| compound | space group | case | method | result |
|---|---|---|---|---|
| MgCu2GeTe4 | I-42m | at 4 GPa | DFT (PBEsol) | lowest optical phonon at the zone centre (negative if imaginary) 25.47 cm⁻¹ |
| MgLuPdAg | F-43m, no. 216 | - | SevenNet-0 (machine-learned potential) | shear modulus (Hill average) 15.10 GPa; Young's modulus (Hill average) 42.49 GPa; Poisson's ratio (Hill average) 0.407; longitudinal speed of sound in a polycrystal 3.310 km/s; transverse speed of sound in a polycrystal 1.312 km/s; elastic Debye temperature 164.2 K |